Calculated properties

When the recoil ejection of Cl from the surface of (110)-oriented aluminum with 2.2 × 10¹⁴ chlorine atoms/cm² added to its bare surface (outward normal impulse on an outermost chlorine atom bound to 1 surface aluminum atom, 0.90 nm² simulation cell at 0 K) is calculated with DFT-r2SCAN (remark: this method missed its lab check on differences between elements' cohesive energies), the unrelaxed removal energy of neutral Cl (all atoms fixed) is 3.79 eV.

When Sb on Y's site in cubic Y2O3 (Ia-3) (on the Y site with 6 O neighbours at a mean 2.28 Å, net spin 1 μB at charge +1 and 0 μB at charge 0) is calculated with HISS (remark: one charge is never the lowest (negative U); such barriers missed their lab check, and real ones can be far lower), the classical electron capture barrier at charge +1 from the configuration coordinate diagram is 0.57 eV and the activation barrier for capture of an electron at charge +1, Marcus model is 0.45 eV.

We ran a mean-field microkinetic model on optB88-vdW//rev-vdW-DF2 (worse than guessing on published processes) on thermal atomic layer deposition of NiSi on NiSi(010) (Ni/Si-terminated, axes b < a < c), first dose Ni(PF₃)₄, second dose Si₃H₈ (doses: 10 Pa for 2 s then 100 Pa for 10 s, with 5 s purges) (remark: this model missed its lab check; no growth of NiSi; that may be false, as this functional puts deposition too far uphill) and found that its net Ni GPC at 100 °C is 0.00 atoms/nm², its net Si GPC at 100 °C is 0.00 atoms/nm², its net Ni GPC at 200 °C is 0.00 atoms/nm², its net Si GPC at 200 °C is 0.00 atoms/nm², its net Ni GPC at 300 °C is 0.00 atoms/nm² and its net Si GPC at 300 °C is 0.00 atoms/nm².

We ran r2SCAN-D4/SMD//B3LYP-D4 on the aqueous cleavage of the Si-As bond of SiH2(OH)-AsH2 (a cluster model of arsenic-doped silicon) by HF with H3O⁺ (associative mechanism, 3 additional explicit waters, preformed etchant complex at 1 mol/L) (remark: this method missed its lab check) and found that its free energy of the Si–As bond-breaking transition state TS4 relative to the isolated reactants at 25 °C is 36.0 kJ mol⁻¹ and its product-complex free energy at 25 °C, referenced to the free reactants is -58.0 kJ mol⁻¹.

When the reaction Si-O + NH3 → Si-NH2 + H-O of one molecule with one Si-O bond in BSG oxide with a 4:15 B-to-Si atomic ratio (simulation cell Si₃₀B₈O₇₂) (lowest obtained in a survey of bonds of the same type) is calculated with rev-vdW-DF2 on r2SCAN+rVV10 geometries (remark: barely checked against measurements; the glass is a bond-switching model; probably about 0.2 eV too low, to judge by coupled cluster on molecules), the barrier height ΔE‡ relative to the infinitely separated molecule and glass is 0.35 eV.

We ran RPBE ΔSCF on r2SCAN+rVV10 geometries on a C atom (in C10H9Ni; bonded to 2 C, and to 3 Mo of the surface) of reacted NiCp2 (split into C10H9Ni (on Mo) and H (on Mo)) on uncovered (110) face of molybdenum (adsorbed at an areal density of 0.89/nm²) (remark: not checked against measurements; other products may be lower) and found that its C 1s BE shift from C with 4 bonded H neighbors in CH₄ vapor (WF of the adsorbate-free surface added) is -2.71 eV.

We ran r2SCAN ΔSCF on Ba on Hf's site next to S on O's site in monoclinic HfO2 (P21/c) (charge -2, on the O site with 3 Hf at 2.04 to 2.14 Å, atom: Hf with 6 O at 2.02 to 2.25 Å and 1 S at 2.44 Å, 2.4 Å from the defect) (remark: such values missed their lab check, which had only other elements; the frozen core may make Hf's shifts 10 to 20% too large) and found that its Hf 4f core-level binding energy shift from the defect-free crystal is -0.70 eV, its initial-state Hf 4f binding-energy shift with respect to the pristine crystal is -0.50 eV and its final-state contribution to the Hf 4f core-level shift relative to the perfect crystal is -0.20 eV.

We ran DFT-r2SCAN on Ga:CdSe in the wurtzite (P6₃mc) phase at [Ga] = 1.1×10²¹ cm⁻³ (6.25% of the Cd sites) (ordered neutral dopants, r2SCAN+rVV10 lattice parameters of the pristine host, spin-orbit coupling neglected) (remark: not checked against measurements; the mass is rough, as the band is strongly mixed) and found that its v_doped/v_undoped (band velocity at the Fermi surface, supercell folding corrected) is 0.98.

We ran PBEsol+SOC + Landauer transport on the bcc-W Σ19 (116)[11̄0] symmetric tilt grain boundary containing O (interstitial dopant, areal concentration 3.23×10¹⁸ m⁻²) (remark: the same calculation in r2SCAN missed its lab check on pure metals' clean boundaries; the functionals differ widely on the added resistance; may not be converged) and found that its excess specific resistance relative to the clean boundary is 0.19 fΩ m², its AR is 1.61 fΩ m², its electron reflection coefficient R (mean) is 56.7 % and its areal Landauer conductance is 0.3515 ×10¹⁵ S/m².

We ran r2SCAN+rVV10 on a free-standing (110) film of 4 cation layers cut from α-PbO2-type (Pbcn) TiO2 (indexed on a 4.5 × 5.5 × 4.9 Å cell, with 2 H2O taken up on each face per 35 Å² cell) (remark: not checked against measurements; sensitive to the arrangement of H; the k-mesh can miss a band edge) and found that its ionisation potential averaged over the two faces is 7.95 eV, its mean of the top- and bottom-surface EAs is 4.71 eV and its computed band gap (counting any surface states) is 3.2 eV.

We ran DFT-HSE06 on a Na atom occupying an In lattice site (NaIn) in c-indium sesquioxide (6-fold O-coordinated In site, mean distance 2.19 Å, total magnetic moment 1 μB for q = +1 and 0 μB for q = 0) (remark: the same atoms are lower as another defect; the host itself traps this carrier about as well) and found that its transition level ε(+/0) measured from the VBM is 0.44 eV and its transition level ε(+/0) measured down from the CBM is 2.17 eV.

We ran PBEsol + non-self-consistent spin-orbit coupling on rescaled r2SCAN geometries on a free-standing 1.56 nm diameter [001] nanowire of ZrSi2 (Cmcm) (42 atoms per repeat, as Zr14Si28, 300 K, current along the wire) (remark: not checked against measurements; partly reconstructed from the ideal cut) and found that its G_ball (ΔE_F = -0.2 eV) is 4.20 G₀, its G_ball (ΔE_F = -0.1 eV) is 6.12 G₀, its G_ball (ΔE_F = +0.1 eV) is 6.76 G₀ and its G_ball (ΔE_F = +0.2 eV) is 5.81 G₀.

When a Ga atom (bonded to 4 O; 2.33 Å from the defect) at interstitial H (charge -1; as a hydroxyl; nearest metals Ga at 2.2 Å, Ga at 2.3 Å, Ga at 2.3 Å, Ga at 2.6 Å and Ga at 2.7 Å) in amorphous In-Ga mixed oxide with a molar In-to-Ga ratio of 1:5 is calculated with LAK on r2SCAN geometries (remark: such values missed their lab check; a learned potential made the glass; metals trap two of the electrons, and in HSE06 such forms are almost never as stable as charge +1; includes a lasting rearrangement of the glass), the ⁷¹Ga quadrupole coupling C_Q (eQV_zz/h) is -18.6 MHz.

We ran HSE06//r2SCAN+rVV10 on La₂O₃(0001) (hexagonal), starting from the bare surface, with 1.7 O per square nanometre exchanged for 2 Br apiece (surface area of 1.20 nm² per cell) and found that its vacuum-referenced VBM of the slab's upper half is -7.59 eV and its vacuum-referenced CBM projected on the upper half of the slab is -2.48 eV.

When near-surface H diffusion into the Sc-terminated ScSi(010) slab (axes c < a < b, the most weakly bound atom of an adsorbed layer of 10.3 H atoms/nm² (6 per cell), with the others left on the surface, from its most stable site up to 2.15 Å deep to that 2.15 to 4.3 Å deep) is calculated with BEEF-vdW on rescaled rev-vdW-DF2 geometries (remark: not checked against measurements; not the effective barrier, as the route passes a lower minimum that would trap the atom), the energy of the saddle point relative to the starting site, without zero-point energy is 0.16 eV.

When an In atom (bonded to 5 O; 3.97 Å from the defect) at an O vacancy holding two H (charge 0; as two H on metals; the missing O was bonded to 1 In, 1 Ga and 2 Zn; nearest metals Ga at 1.6 Å, Zn at 1.9 Å, In at 2.5 Å, Zn at 2.7 Å and Zn at 3.4 Å) in amorphous oxide with a metal composition of In:Ga:Zn = 4:2:3 is calculated with DFT-r2SCAN (remark: not checked against measurements; a learned potential made the glass; with the core hole its sign may differ), the initial-state indium 1s core-electron binding energy minus its mean value in the film without defects is 0.30 eV and the initial-state In 1s core-level binding energy shift relative to the same atom in the defect-free structure is 0.17 eV.

We ran DFT-HSE06 on a F atom occupying a Se lattice site (FSe) in triclinic Ge₄S₃Se (No. 2) (chemically ordered alloy) and found that its distance between F and its nearest neighbor Ge in the +1 charge state is 2.06 Å, its displacement of F from the lattice site in charge state +1 is 0.70 Å, its distance between F and its nearest neighbor Ge in the -1 charge state is 1.84 Å and its displacement of F from the lattice site in charge state -1 is 1.01 Å.

When the reaction CO2* → CO* + O* on Hf/N-terminated HfN(100) is calculated with rev-vdW-DF2 (remark: this method missed its lab check), the reaction barrier measured from the adsorbed reactant is 0.39 eV and the energy of the activated complex relative to the reactant in the gas phase is -1.30 eV.

We ran HSE06-D3(BJ)//r2SCAN+rVV10 on the etch step (*Si)(*SiH)2Si(OH) + HF(g) → (*SiH)2SiF(OH) + *SiH (HF breaking the Si-Si back bond) on Si(110) with a monolayer of H (one on each outermost Si atom) (simulation cell of 1.25 nm²) (remark: not checked against measurements) and found that its E_ads of the reactant (negative if bound) is -0.43 eV and its ΔE_rxn from isolated reactants to product is -0.73 eV.

We ran r2SCAN on r2SCAN+rVV10 geometries on a surface Ta atom (bonded to 10 Ta, and to N of the adsorbate; level with the adsorbate-free surface's top heavy atom; one of 2 alike) beside adsorbed atomic N on uncovered (110) face of tantalum (adsorbed at an areal density of 0.81/nm²) and found that its initial-state Bader charge of Ta (no core hole) is 0.28 e and its Bader charge on Ta in the core-hole state, including the charge of the hole is -0.40 e.

We ran harmonic transition-state theory on RPBE//rev-vdW-DF2 on the reaction Rh(CH2CHCHCH2)(Cp)* → Rh(CH2CHCHCH2)* + (Cp)* on Rh(111) (remark: an adsorbate's ring lies on the surface, and has nearly left its metal; the saddle has no imaginary mode on a rigid slab) and found that its log10 of the forward rate coefficient in s⁻¹ at 200 °C is 12.6, its log10 of the forward rate coefficient in s⁻¹ at 300 °C is 12.6 and its log10 of the forward rate coefficient in s⁻¹ at 400 °C is 12.5.

When dissolved Cu in cubic NiSi₂ (nickel disilicide) (No. 225) (Δμ_i ≤ 0 and vacancy E_f ≥ 0 as the only bounds on the rich limits, no limits from other compounds) is calculated with PBEsol on r2SCAN geometries (remark: the same calculation in r2SCAN missed its lab check; this route is in doubt), the Q (V_Ni mechanism, equilibrium, Ni-rich, from the most stable site) is 8.39 eV and the Si-rich equilibrium activation enthalpy of diffusion via V_Ni, with its most stable site as the zero of energy is 5.00 eV.

We ran ωB97M-V/SMD//B3LYP-D4 on the aqueous cleavage of the Si-H bond of SiH-H on an edge of a ten-atom cage cut from silicon and capped with H, as on a (100) face (a cluster model of silicon) by OH⁻ with N(CH3)4⁺ (associative mechanism, 3 additional explicit waters, preformed etchant complex at 1 mol/L) (remark: this method missed its lab check; B3LYP-D4 and ωB97M-V disagree, so the saddle may be misplaced) and found that its gas-phase electronic term ΔE‡_gas of the Gibbs energy of activation at 25 °C is -70.7 kJ mol⁻¹, its implicit solvation term in ΔG‡ (25 °C) is 59.3 kJ mol⁻¹, its zero-point vibrational energy (ZPVE) contribution to the Gibbs energy of activation at 25 °C is 3.6 kJ mol⁻¹, its thermal enthalpy contribution to the Gibbs free energy of activation at 25 °C is -0.6 kJ mol⁻¹ and its ΔG‡ − ΔH‡ at 25 °C (entropic term, −TΔS‡) is 59.4 kJ mol⁻¹.

When the aqueous cleavage of the Sn-O bond of Sn(CH3)(OH)2-OSn(OH)2CH3 (a cluster model of a tin-oxo resist) by water (model with 3 extra explicit waters, bond hydrolysis in pure water) is calculated with LC-ωPBE-D3(BJ)/SMD//B3LYP-D4 (remark: this method missed its lab check; the change with temperature is unreliable; the metal has fewer neighbors than in many solids, so may react far more easily than its film; the metal may hold too few waters; ωB97M-V's barriers on metals are below measured ones; forms with a further bridge, which can be much lower, were left out), the base-10 logarithm of the per-bond Eyring rate (s⁻¹) in neat water at 80 °C is 9.7 and the base-10 logarithm of the per-bond Eyring rate (s⁻¹) in neat water at 160 °C is 8.9.

When a Ga atom (bonded to 5 O at 1.86 to 2.03 Å) in amorphous In-Ga-Zn oxide (In:Ga:Zn = 1:2:1) (defect-free, quenched sample 7) is calculated with LAK on r2SCAN geometries (remark: such values missed their lab check; a learned potential made the glass), the ⁷¹Ga quadrupole coupling C_Q (eQV_zz/h) is -15.1 MHz.

We ran DFT-HSE06 on a Si dangling bond (backed by three O) with added NH2 near the interface of nitrided SiO2 on Si(001) (5.9 angstroms inside the SiO₂ (amorphous) from interface 1) (remark: one site in one model) and found that its integrated spin density in charge state 0 is 0.00 μB.

We ran r2SCAN molecular dynamics on the recoil ejection of SiO from the surface of Si₀.₅Ge₀.₅(100)-(2 × 1) with singly H-capped dimer atoms and 0.8 × 10¹⁴ cm⁻² of added O (collective outward surface-normal recoil of 10.31 eV on SiO with its co-shared ligands, 3 Si-Ge and 1 O-Si substrate bonds, Si 2.83 Å below the highest atom, 1.22 nm² cell, 0 K, one trajectory) and found that its max. SiO restoring force is 5.48 eV/Å, its outward normal displacement Δz of SiO at the force maximum is 0.87 Å, its polar emission angle of SiO on clearing the surface is 16 degrees, its in-plane translational energy of SiO on leaving the surface is 0.13 eV, its rotation-vibration kinetic energy of the SiO fragment as it breaks free of the surface is 0.19 eV and its slab KE as the SiO fragment clears the surface is 0.83 eV.

We ran r2SCAN on HSE06 geometries on an In atom occupying a Ga lattice site adjacent to a Ca atom occupying a Ga lattice site (InGa–CaGa) in wurtzite gallium(III) nitride (charge 0, spin 1/2, about C1 symmetry, nucleus: Ga with 4 N at 1.93 to 1.95 Å, 4.66 Å from the atom with the most spin) and found that its nuclear quadrupole coupling constant (NQCC) of gallium-69 is -5.01 MHz and its site spin magnetisation (Voronoi-cell integration) is 0.003 electrons.

When the etch step COF2(g) → COF (on 1 Al and 1 O) + F (on 1 Al), with the surface's O-Al parted (COF2 breaking its C-F bond) on pristine amorphous Al₂O₃ (simulation cell of 1.11 nm²) is calculated with HSE06-D3(BJ)//r2SCAN+rVV10 (remark: not checked against measurements; one patch of a glass that a learned potential made; the path starts from an adduct; the saddle covers only a later part of the step), the E_a (from the adsorbed state) is 0.10 eV and the transition-state energy relative to the separated reactants is -1.57 eV.

When the 48 Zn atoms in amorphous Ga-Zn oxide (Ga:Zn = 1:2) (defect-free, quenched sample 4) is calculated with r2SCAN with semicore states (remark: such values missed their lab check; a learned potential made the glass), the average magnitude of the ⁶⁷Zn quadrupole coupling constant C_Q over all Zn atoms is 26.7 MHz, the ⟨abs(C_Q)⟩ of ⁶⁷Zn over the 4 sites with 3 Zn–O bonds each is 53.1 MHz, the ⟨abs(C_Q)⟩ of ⁶⁷Zn over the 36 sites with 4 Zn–O bonds each is 24.6 MHz and the ⟨abs(C_Q)⟩ of ⁶⁷Zn over the 8 sites with 5 Zn–O bonds each is 22.7 MHz.

We ran PW6B95-D3(BJ)//ωB97X-D3(BJ) on the reactant complex of the gas-phase oxidative addition Ru(CO)4 + HF → RuHF(CO)4 (singlet) (remark: not checked against measurements) and found that its relative enthalpy ΔH at 298 K (isolated reactants taken as zero) is -22.1 kJ mol⁻¹.

When AlHCp adsorbed on Al/Cu-terminated θ-CuAl2(101) is calculated with rev-vdW-DF2 (remark: some starts fell apart, so it may be short-lived), the closest Al(ads)–Cu(surf) contact is 2.42 Å, the shortest adsorbate-surface Al-Al bond length is 2.81 Å, the closest H(ads)–Al(surf) contact is 1.76 Å, the longest aluminum-carbon bond length in the adsorbate is 2.35 Å, the d_max(C-C) within the adsorbate is 1.43 Å and the intramolecular Al–H bond length of the adsorbed species is 1.75 Å.